First-principles data

Calculations on Al5BiP4 (Pca21) with r2SCAN+rVV10 yield a total magnetic moment per atom of 0.00 μB/atom.
Calculations on tetragonal Ba2LaTi3H3O6 (#123) with DFT (r2SCAN) yield a theoretical band-gap energy of 0.00 eV.
Calculations on Ni3AlH (Pm-3m) with DFT (r2SCAN) yield a total magnetic moment per atom of 0.00 μB/atom.
With DFT (r2SCAN), we obtain for Mn2ZnAl3 (Pmma) a formation enthalpy of -0.17 eV per atom.
With DFT (r2SCAN), we obtain for hexagonal TiVB4 (#191) a volume of 8.1 A^3/atom.
With r2SCAN+rVV10, we obtain for Sb3Te7 (P1) a formation enthalpy of -0.06 eV per atom.
With r2SCAN+rVV10, we obtain for orthorhombic Sn3Sb2Te6 (#63) a volume of 32.7 A^3/atom.
Calculations on a (100) slab of monoclinic CsMgCl3·6H2O (#15) with DFT (r2SCAN) yield a surface energy γ of 0.17 J/m2.
With DFT (r2SCAN), we obtain for a (10-17) slab of rhombohedral W2Re10C7 (#166) a work function φ of 4.89 eV.
With DFT (r2SCAN), we obtain for cubic Ta6NbBi (#200) a bulk modulus B of 189 GPa.
With DFT (r2SCAN), we obtain for tetragonal Ba5GeN2 (#139) a density ρ of 5.74 g/cm³, an energy relative to competing phases of 247 meV atom⁻¹, a crystal binding energy relative to isolated atoms of 3.35 eV per atom and a density of states at the Fermi level of 0.01 per eV per atom.
With r2SCAN+U, we obtain for NiPd2O5 (Cmcm) a volume of 11.0 A^3/atom.
Calculations on tetragonal tungsten bronze Ba3Nb5O15 with DFT (r2SCAN) yield a modulus of elasticity in shear of 99 GPa and a Young's modulus E of 249 GPa.
Calculations on a (110) slab of tetragonal VCrAl (#107) with DFT (r2SCAN) yield a surface energy γ of 2.05 J/m2.
Calculations on a (102) slab of tetragonal Co3Ga (#123) with DFT (r2SCAN) yield a work function φ of 4.80 eV.
Calculations on orthorhombic BaInAlSi (#63) with DFT (r2SCAN) yield a theoretical band-gap energy of 0.00 eV.
With DFT (r2SCAN), we obtain for monoclinic LaYMgO4 (#14) a total magnetic moment per atom of 0.00 μB/atom.
With DFT (r2SCAN), we obtain for orthorhombic CuV8O20 (#38) a volume of 13.0 A^3/atom.
With DFT (r2SCAN), we obtain for orthorhombic SrNi5 (#63) a maximum atomic magnetic moment μ_max of 0.73 μ_B, a magnetisation μ_0M of 0.36 T, an absolute value of the spin polarization at E_F of 59 % and an energy of the lowest non-ferromagnetic order relative to the ferromagnetic state of 29 meV per magnetic atom.
With DFT (r2SCAN), we obtain for La5Ni2As (P4/mmm) a formation enthalpy of -0.47 eV per atom.
Calculations on orthorhombic Ti4CuO2 (#63) with DFT (r2SCAN) yield a volume of 12.0 A^3/atom.
Calculations on tetragonal TiTa2FeCoGeC3 (#99) (double counting: fixed, bands: r2scan, kelvin: 600) with r2SCAN+DMFT at 600 K with a fixed double counting yield a magnetic-ion contribution to the states at the poorer edge of the DMFT gap (0 if there is no gap or a wide band sets it) of 0.00 %.
Calculations on monoclinic CuPd2F6 (#14) with DFT (r2SCAN) yield a density ρ of 5.49 g/cm³, an energy relative to competing phases of 10 meV atom⁻¹ and a crystal binding energy relative to isolated atoms of 3.47 eV per atom.
Calculations on monoclinic Ti4B2N (#4) with DFT (r2SCAN) yield a modulus of elasticity in shear of 158 GPa and a Young's modulus E of 379 GPa.